Simulation summary

DFT (r2SCAN) predicts that HfTi2Zn3 [P-3m1] has a shear modulus of 54.7 GPa, a Young's modulus of 143 GPa, a Poisson ratio of 0.31, a density of 8.10 g/cm³, a hydrostatic bulk modulus of 124 GPa and a universal anisotropy index of 3.2. r²SCAN+rVV10 predicts that sulphotsumoite (Bi3Te2S) has a shear modulus of 18.5 GPa, a Young's modulus of 46.6 GPa, a Poisson ratio of 0.26, a density of 7.80 g/cm³, a hydrostatic bulk modulus of 29.4 GPa and a universal anisotropy index of 2.0. In experiments on it, the density is 8.13 g/cm³ (sulphotsumoite, calculated from cell, X-ray). DFT (r2SCAN) gives orthorhombic YNiZn2 intermetallic [No. 63] a shear modulus of 31.4 GPa, a Young's modulus of 84.5 GPa, a Poisson ratio of 0.35, a density of 6.63 g/cm³, a hydrostatic bulk modulus of 90.6 GPa and a universal anisotropy index of 0.34. DFT (r2SCAN) predicts that trigonal LaMgAu2Zn2 intermetallic [No. 164] has a shear modulus of 15.5 GPa, a Young's modulus of 43.9 GPa, a Poisson ratio of 0.41, a density of 9.30 g/cm³, a hydrostatic bulk modulus of 82.1 GPa and a universal anisotropy index of 6.7. DFT (r2SCAN) gives orthorhombic tantalum vanadium boride Ta2VB4 [No. 71] a shear modulus of 221 GPa, a Young's modulus of 530 GPa, a Poisson ratio of 0.20, a density of 11 g/cm³, a hydrostatic bulk modulus of 294 GPa and a universal anisotropy index of 0.08. r²SCAN+rVV10 gives CuCd2GaTe4 [I-42m] a shear modulus of 18.7 GPa, a Young's modulus of 49.7 GPa, a Poisson ratio of 0.33, a density of 5.90 g/cm³, a hydrostatic bulk modulus of 49.0 GPa and a universal anisotropy index of 0.76. DFT (r2SCAN) predicts that tetragonal lanthanum rhodium silicide LaRhSi3 [No. 107] has a shear modulus of 65.8 GPa, a Young's modulus of 167 GPa, a Poisson ratio of 0.27, a density of 6.01 g/cm³, a hydrostatic bulk modulus of 121 GPa and a universal anisotropy index of 0.03. DFT (r2SCAN) gives LaScPd6 [P4/mmm] a shear modulus of 52.7 GPa, a Young's modulus of 140 GPa, a Poisson ratio of 0.33, a density of 9.98 g/cm³, a hydrostatic bulk modulus of 135 GPa and a universal anisotropy index of 0.13. DFT (r2SCAN) gives tetragonal niobium oxide Nb4O5 [No. 137] a shear modulus of 127 GPa, a Young's modulus of 325 GPa, a Poisson ratio of 0.28, a density of 7.02 g/cm³, a hydrostatic bulk modulus of 247 GPa and a universal anisotropy index of 0.03. DFT (r2SCAN) predicts that tetragonal BaRu4Sn6 intermetallic [No. 121] has a shear modulus of 59.6 GPa, a Young's modulus of 152 GPa, a Poisson ratio of 0.28, a density of 8.61 g/cm³, a hydrostatic bulk modulus of 113 GPa and a universal anisotropy index of 0.17. DFT (r2SCAN) gives monoclinic strontium orthogermanate [No. 11] a shear modulus of 20.9 GPa, a Young's modulus of 56.3 GPa, a Poisson ratio of 0.35, a density of 4.70 g/cm³, a hydrostatic bulk modulus of 57.5 GPa and a universal anisotropy index of 6.7. DFT (r2SCAN) predicts that RbGa2P5O16 [Pc] has a shear modulus of 37.8 GPa, a Young's modulus of 92.3 GPa, a Poisson ratio of 0.22, a density of 3.27 g/cm³, a hydrostatic bulk modulus of 53.8 GPa and a universal anisotropy index of 0.27. DFT (r2SCAN) gives ZrTiAg2Ge4 [P4mm] a shear modulus of 60.1 GPa, a Young's modulus of 154 GPa, a Poisson ratio of 0.28, a density of 7.74 g/cm³, a hydrostatic bulk modulus of 114 GPa and a universal anisotropy index of 0.40. DFT (r2SCAN) predicts that monoclinic Na6HF5 [No. 12] has a shear modulus of 32.6 GPa, a Young's modulus of 79.7 GPa, a Poisson ratio of 0.22, a density of 2.63 g/cm³, a hydrostatic bulk modulus of 47.8 GPa and a universal anisotropy index of 0.18. DFT (r2SCAN) gives Sc4Cu2AuAl [R-3m] a shear modulus of 40.0 GPa, a Young's modulus of 105 GPa, a Poisson ratio of 0.32, a density of 6.02 g/cm³, a hydrostatic bulk modulus of 95.6 GPa and a universal anisotropy index of 0.95. DFT (r2SCAN) gives Ni2GaAl [P4/mmm] a shear modulus of 68.2 GPa, a Young's modulus of 182 GPa, a Poisson ratio of 0.33, a density of 7.52 g/cm³, a hydrostatic bulk modulus of 178 GPa and a universal anisotropy index of 2.7. DFT (r2SCAN) gives triclinic Ag2VO2(AsO4) [No. 2] a shear modulus of 23.2 GPa, a Young's modulus of 62.1 GPa, a Poisson ratio of 0.34, a density of 5.56 g/cm³, a hydrostatic bulk modulus of 53.7 GPa and a universal anisotropy index of 2.4. r²SCAN+rVV10 gives Sn3Te4 [R-3m] a shear modulus of 10.2 GPa, a Young's modulus of 27.7 GPa, a Poisson ratio of 0.36, a density of 6.44 g/cm³, a hydrostatic bulk modulus of 31.5 GPa and a universal anisotropy index of 0.38. DFT (r2SCAN) gives monoclinic manganese titanium nitride MnTi5N6 [No. 12] a shear modulus of 181 GPa, a Young's modulus of 444 GPa, a Poisson ratio of 0.23, a density of 5.47 g/cm³, a hydrostatic bulk modulus of 272 GPa and a universal anisotropy index of 0.01. DFT (r2SCAN) predicts that rhombohedral Mg2RhAl3 intermetallic [No. 166] has a shear modulus of 68.1 GPa, a Young's modulus of 167 GPa, a Poisson ratio of 0.22, a density of 3.87 g/cm³, a hydrostatic bulk modulus of 100 GPa and a universal anisotropy index of 0.37. r²SCAN+U gives Ni2CoSbO6 [P1] a shear modulus of 84.7 GPa, a Young's modulus of 222 GPa, a Poisson ratio of 0.31, a density of 6.30 g/cm³, a hydrostatic bulk modulus of 194 GPa and a universal anisotropy index of 0.04. DFT (r2SCAN) predicts that Ag4RhF7 [F-43m] has a shear modulus of 3.7 GPa, a Young's modulus of 11.0 GPa, a Poisson ratio of 0.47, a density of 5.02 g/cm³, a hydrostatic bulk modulus of 66.2 GPa and a universal anisotropy index of 0.05. r²SCAN+U gives orthorhombic manganese(II) carbonate [No. 62] a shear modulus of 40.8 GPa, a Young's modulus of 108 GPa, a Poisson ratio of 0.33, a density of 3.59 g/cm³, a hydrostatic bulk modulus of 102 GPa and a universal anisotropy index of 0.56. Experiment gives MnCO3 (hexagonal, R-3c) a density of 3.7 g/cm³ (298 K). Experiment gives MnCO3 (rhodochrosite, R-3c) a bulk modulus of 114 GPa. DFT (r2SCAN) predicts that Ba2Ir2Si2B [C2/m] has a shear modulus of 35.8 GPa, a Young's modulus of 91.1 GPa, a Poisson ratio of 0.27, a density of 7.55 g/cm³, a hydrostatic bulk modulus of 64.0 GPa and a universal anisotropy index of 0.70. DFT (r2SCAN) predicts that triclinic nickel platinum selenide Ni2PtSe4 [No. 2] has a shear modulus of 36.3 GPa, a Young's modulus of 95.5 GPa, a Poisson ratio of 0.31, a density of 8.14 g/cm³, a hydrostatic bulk modulus of 80.7 GPa and a universal anisotropy index of 1.1. DFT (r2SCAN) gives orthorhombic CaIrPd intermetallic [No. 74] a shear modulus of 61.4 GPa, a Young's modulus of 161 GPa, a Poisson ratio of 0.31, a density of 10.3 g/cm³, a hydrostatic bulk modulus of 138 GPa and a universal anisotropy index of 0.34. DFT (r2SCAN) gives Y2Ir2Zn [Immm] a shear modulus of 43.5 GPa, a Young's modulus of 117 GPa, a Poisson ratio of 0.35, a density of 10.5 g/cm³, a hydrostatic bulk modulus of 128 GPa and a universal anisotropy index of 0.65. DFT (r2SCAN) predicts that tetragonal MgB2O(OH)6 [No. 86] has a shear modulus of 40.2 GPa, a Young's modulus of 97.6 GPa, a Poisson ratio of 0.21, a density of 2.32 g/cm³, a hydrostatic bulk modulus of 56.6 GPa and a universal anisotropy index of 0.70. As measured, MgB2O(OH)6 (pinnoite, P42) has a density of 2.29 g/cm³. DFT (r2SCAN) gives tetragonal Fe4PdPt5 intermetallic [No. 123] a shear modulus of 83.3 GPa, a Young's modulus of 222 GPa, a Poisson ratio of 0.33, a density of 15.3 g/cm³, a hydrostatic bulk modulus of 218 GPa and a universal anisotropy index of 0.78. DFT (r2SCAN) gives tetragonal neodymium copper germanide NdCu2Ge2 [No. 139] a shear modulus of 61.9 GPa, a Young's modulus of 156 GPa, a Poisson ratio of 0.26, a density of 7.94 g/cm³, a hydrostatic bulk modulus of 107 GPa and a universal anisotropy index of 0.12. DFT (r2SCAN) predicts that tetragonal FeRh4CuGa2 intermetallic [No. 123] has a shear modulus of 91.3 GPa, a Young's modulus of 240 GPa, a Poisson ratio of 0.32, a density of 10.5 g/cm³, a hydrostatic bulk modulus of 217 GPa and a universal anisotropy index of 0.49. DFT (r2SCAN) predicts that La3AuZn2 [P4/mmm] has a shear modulus of 26.2 GPa, a Young's modulus of 68.0 GPa, a Poisson ratio of 0.30, a density of 7.75 g/cm³, a hydrostatic bulk modulus of 56.0 GPa and a universal anisotropy index of 0.16.